First-principles data

bare C54-TiSi2(001), surface Si atom (bonded to Si and 4 Ti, and to In of the adsorbate; level with the adsorbate-free surface's top heavy atom) beside reacted InCl3 (split into In (on Si) and 3 × Cl (on Ti)), coverage 0.64 per nm²; PBEsol ΔSCF on r2SCAN+rVV10 geometries (remark: its lab check passed, but had no case like this; the thin slab distorts; the surface is metastable, as it has a lower form; other products may be lower); BE(Si 2p3/2) relative to the Fermi edge with single-line experimental calibration 99.32 eV; Si 2p3/2 binding energy shift relative to the substrate peak 0.16 eV
beta-Si3N4 [P63/m], Ge on Si's site next to P on Si's site, net spin 1 μB at charge 0 and 0 μB at charge -1, in a metastable form at charge -1; DFT (r2SCAN) (remark: one charge is never the lowest (negative U); from an extrapolated curve; such barriers missed their lab check, and real ones can be far lower); classical hole-capture energy barrier from the crossing of the configuration-coordinate curves, initial charge -1 1.01 eV
NbN [P-6m2, no. 187], Au diffusion via vacancies, on the Nb sublattice, in a pair with one Nb vacancy; DFT (r2SCAN); Bader charge on Au at the saddle point -0.08 e; Au magnetic moment at the saddle point 0.02 Bohr magnetons; relaxation volume ΔV_rel at the transition state -0.5 Å³; shortest Au-N interatomic distance at the saddle point 2.20 angstrom; shortest Au-Nb interatomic distance at the saddle point 2.53 angstrom
C [Fd-3m, no. 227], divacancy (V2) (v_C–v_C), total magnetic moment 1 μB for q = +1 and 2 μB for q = 0; hybrid DFT (HSE06) (remark: the spin is unsure; such values missed their lab check); emission bandwidth at 0 K for electron capture by a center of charge +1 0.23 eV; emission FWHM at 0 K for hole capture in charge state 0 0.20 eV
Si(100)-2×1 with both atoms of every dimer capped by a single H, reaction Si-H* + Sb(NMe2)3 → Si-Sb(NMe2)2* + HNMe2 (ligand exchange on a hydrogen-ended surface), lateral cell area of 1.18 nm²; r2SCAN+rVV10 (remark: not checked against measurements; includes a rearrangement after desorption); ΔE‡_overall, largest rise from any state to a subsequent one, desorption step included 0.50 eV
CdSe [P63mc], Cu on Cd's site at the I2 stacking fault on (0001), charge -1, relative to its site in the bulk on the polar fault's lower-energy side; PBEsol on rescaled r2SCAN geometries (VASP) (remark: not checked against measurements; uncertain by about 0.01 eV from the potential step across the fault); E_seg (cubic stacking, 0.4 Å from the fault midplane toward the cation face) 0.003 eV; relative energy of the site in a cubic-stacked layer 3.1 Å from the fault centre towards the anion-terminated face 0.028 eV; segregation energy in a hexagonally stacked layer 4.0 Å from the fault centre towards the cation face -0.001 eV
amorphous Ga-Zn oxide (Ga:Zn = 2:1), O atom (neighbours Ga at 1.83 Å (which has 4 O), Ga at 1.93 Å (4 O), Ga at 2.11 Å (5 O); 1.51 Å from the defect) at an O vacancy (charge +2; the missing O was bonded to 3 Ga; nearest metals Ga at 1.9 Å, Ga at 1.9 Å, Ga at 2.1 Å, Ga at 3.2 Å and Zn at 3.5 Å), 1 eV broadening, energy scale calibrated to ZnO's measured peak; LAK with a full core hole on r2SCAN geometries (remark: not checked against measurements; a learned potential made the glass; includes a lasting rearrangement of the glass); σ_peak (O K-edge absorption, 1st of 2 peaks) 1.58 Mb; O K-edge XAS peak cross-section (peak 2 of 2) 0.66 Mb
SiHBr(ads) → SiBr(ads) + H(ads) on tetragonal MoSi2(110) (Mo/Si termination); optB88-vdW//rev-vdW-DF2 (remark: the same calculation in rev-vdW-DF2 missed its lab check; only an estimate, as no saddle converged); Ea from the adsorbed reactant 0.39 eV
a-InZnO (In:Zn = 5:1), O atom (bonded to 2 In and 1 Zn at 1.93 to 2.13 Å), quenched sample no. 5, free of defects; LAK on r2SCAN geometries (remark: such values missed their lab check; a learned potential made the glass); ¹⁷O quadrupole coupling constant (C_Q) 4.71 MHz
a-InZnO (In:Zn = 1:1), Zn atom (bonded to 4 O; 3.23 Å from the defect) at an O vacancy holding one H (charge -1; as H on metal; the missing O was bonded to 3 In; nearest metals In at 2.1 Å, In at 2.2 Å, In at 2.3 Å, Zn at 3.1 Å and Zn at 3.2 Å); HSE06 on r2SCAN geometries (remark: such values missed their lab check; a learned potential made the glass; it may ionize in a larger cell; metals trap two of the electrons, and in HSE06 such forms are almost never as stable as charge +1); zinc-67 quadrupolar coupling C_Q 18.4 MHz
gas-phase conversion of HfCl2I2 to HfClI3 via protonolysis by HI with release of HCl; CCSD(T)//ωB97X-D3(BJ) (remark: the same calculation in ωB97M-V missed its lab check on activation energies; its basis overbinds saddles with such heavy atoms, so the barrier is probably too low); enthalpy of the singlet transition state relative to the separated reactants at 298 K 36.1 kJ/mol
one H trapped in an O vacancy in amorphous SnO2, mean of the values at the individual sites; DD-PBE0 + transition-state theory with r2SCAN prefactors (remark: a learned potential made the glass; not checked against measurements; in r2SCAN it would probably ionise first at some sites); log10 rate constant (s⁻¹) at 100 °C for M–H → M′–H transfer over the lowest barrier, q = +1 -7.8; log10 rate constant (s⁻¹) at 250 °C for M–H → M′–H transfer over the lowest barrier, q = +1 -1.8; log10 rate constant (s⁻¹) at 400 °C for M–H → M′–H transfer over the lowest barrier, q = +1 1.6
monoclinic ZrO2, Cl-Ta pair (Cl_O–Ta_Zr), charge -1, spin 1/2, on the O site with 3 Zr at a mean 2.09 Å, about C1 symmetry, nucleus: O with 2 Zr at 2.06 to 2.13 Å and 1 Ta at 2.09 Å, 2.09 Å from the atom with the most spin; DD-PBE0 on HSE06 geometries (remark: this charge is never the stable one); Fermi contact hyperfine coupling a_iso of ¹⁷O 2.49 MHz; electron–nuclear dipolar coupling constant T for ¹⁷O (A∥ = A_iso + 2T) -2.62 MHz; Voronoi spin population of the atom 0.025 electrons
Ga_i near the a-HfO2/a-In3GaZn2O8 interface, 2.6 Å into the amorphous In3GaZn2O8 from interface 2, bonded to 4 O at charge +3; hybrid DFT (HSE06) (remark: one site in one model; shallow levels aren't counted; includes a wider rearrangement of the stack); charge state stable throughout the band gap of amorphous In3GaZn2O8 3 e
clean monoclinic HfO2(-111) surface, N atom (in C8H24N4Ta; bonded to 2 C and Ta, and to Hf of the surface; one of 2 alike) of the adsorbed product of the step Ta(NMe2)5 → Ta(NMe2)4* + NMe2*, areal coverage of 0.76 per square nanometer; PBEsol ΔSCF on r2SCAN+rVV10 geometries (remark: not checked against measurements; the product may have lower forms); ΔBE(N 1s) referenced to N with 2 C neighbors and one Ta neighbor in gaseous Ta(NMe2)5, 5-atom average 0.57 eV
gaseous BEt3, name: triethylborane; G0W0@ωB97X-D3(BJ)//ωB97X-D3(BJ); IE of occupied level 7, numbered from the top with degenerate levels merged 15.6 eV